Within HSE06 hybrid DFT, interstitial Ni in wurtzite AlN in P63mc (neutral) is found to have a nickel–nitrogen distance for the 3 closest nitrogen neighbors of 1.94 Å, a harmonic nickel–nitrogen stretch constant for the 3 closest nitrogen atoms of 9.0 eV/Å², a nickel–aluminum distance for the 3 closest aluminum neighbors of 2.17 Å, a harmonic nickel–aluminum stretch constant for the 3 closest aluminum atoms of 8.4 eV/Å², a Ni–Al distance (4th to 6th nearest Al atoms) of 2.38 Å and a bond-stretching force constant k between Ni and its 4th through 6th closest Al atoms of 3.5 eV/Å².